Calculated properties

According to TPSS, Ni3Ag [Pm-3m, #221] has a density of states N(E) averaged over approximately E_F ± 0.2 eV of 1.160 states/eV per atom, an average band velocity magnitude at E_F of 2.827 10⁵ m/s, a spin polarization ratio near the Fermi energy of -67.13 % and a largest single-site spin moment (m_max) of 0.528 μ_B.
According to DFT-PBEsol, BaLaCuS2Se [Cmcm, #63] has a static k value of 14.7.
At the r2SCAN+D3(BJ) level, BiPSe2I2 [Pm, #6] shows a length of lattice vector a of 6.837 Å, a b-axis lattice constant of 3.997 Å, a cell length c of 7.189 Å, a ρ_calc of 5.520 g/cm3, an average nearest-neighbor distance of 2.703 Å and a ∠(a, c) of the conventional cell of 93.86 °.
At the rSCAN level, CsRbMg2As2 [P4mm] shows a computed direct gap E_g,dir of 1.640 eV.
According to DFT-HSE06, CsGeSbI6 [P312, #149] (pressurized to 3 GPa) has a computed electronic band gap of 2.67 eV.
At the r2SCAN+SOC level, TiMoC [Pmn2_1, #31] shows an enthalpy of formation of -0.58 eV atom⁻¹.
According to GW (G₀W₀@PBE), NaNCO [R3m, #160] (pressurized to 5 GPa) has a computed direct gap E_g,dir of 8.039 eV.
At the DFT-PBEsol level, YZr2Rh [P4mm] shows a bulk modulus K of 93 GPa.